{"compound": "Y3C2", "space_group": "P-3m1, trigonal", "method": "r2SCAN+rVV10, harmonic", "ω_min at cell-doubling q-points (r2SCAN, negative if imaginary) [cm⁻¹]": 18, "highest Γ-point phonon frequency without LO-TO splitting (r2SCAN) [cm⁻¹]": 543, "lowest Γ-point optical phonon frequency (r2SCAN, negative if imaginary) [cm⁻¹]": 80, "centre of gravity of the r²SCAN vibrational density of states [cm⁻¹]": 260, "r2SCAN ZPE [meV atom⁻¹]": 48.4, "upper bound over lower bound of the lowest forbidden phonon frequency range (DFT-r2SCAN, 1 if there is none)": 1.32}
{"compound": "Pt2InTe3", "space_group": "P-3m1", "method": "r2SCAN+rVV10, harmonic", "ω_min at cell-doubling q-points (r2SCAN, negative if imaginary) [cm⁻¹]": 34, "highest Γ-point phonon frequency without LO-TO splitting (r2SCAN) [cm⁻¹]": 183, "lowest Γ-point optical phonon frequency (r2SCAN, negative if imaginary) [cm⁻¹]": 66, "centre of gravity of the r²SCAN vibrational density of states [cm⁻¹]": 118, "r2SCAN ZPE [meV atom⁻¹]": 21.9, "upper bound over lower bound of the lowest forbidden phonon frequency range (DFT-r2SCAN, 1 if there is none)": 1.06}